Simulation summary

According to HSE06, Gd at the W position (GdW) in 2H-WS2 has a nearest-neighbor Gd-S distance (charge state -1) of 2.58 Å, a displacement of Gd from the lattice site in charge state -1 of 0.02 Å, a nearest-neighbor Gd-S distance (charge state -3) of 2.59 Å and a displacement of Gd from the lattice site in charge state -3 of 0.01 Å.